Simulation summary

Li4UO5 in I4/m, no. 87, Ce_Li, in the growth regime where the defect forms most readily by r2SCAN with HSE06 band edges (remark: further charges may be stable) -> energy of defect formation with the Fermi level at the gap centre 1.44 eV